Calculated properties

amorphous form of InGaZnO4, In atom (neighbours O at 2.11, 2.16, 2.17, 2.19 and 2.30 Å; nearest metal Zn at 3.09 Å), non-defective cell, melt-quench realization 7
functional: r2SCAN meta-GGA
remark: not checked against measurements; a learned potential made the glass
initial-state In 1s binding-energy shift (relative to its element's mean in the defect-free film): 0.66 eV